DFT results

We ran MACE-MPA-0 (machine-learned potential) on TlNO₂ (thallous nitrite) [P3₁21, #152] (+1.2% biaxial strain in the (0001) plane) and found that its energy relative to the unstrained cell is 0.407 meV/atom and its mean in-plane stress, positive in tension is 0.293 GPa.

When Ga₂Ti₂Fe [P4/mbm, #127] (+3% biaxial strain in the (001) plane) is calculated with r²SCAN (remark: doubtful), the energy relative to the unstrained cell is 12.91 meV/atom and the mean in-plane stress, positive in tension is 4.205 GPa.

We ran rev-vdW-DF2 on ScSb₃Se₆ [R3̄m, #166] (-1% biaxial strain in the (0001) plane) and found that its energy relative to the unstrained cell is 1.643 meV/atom and its mean in-plane stress, positive in tension is -0.968 GPa.

We ran r²SCAN+D3(BJ) on BiAs₇S₁₂ [Pm, #6] (+1.6% biaxial strain in the (010) plane) and found that its energy relative to the unstrained cell is 1.324 meV/atom and its mean in-plane stress, positive in tension is 0.563 GPa.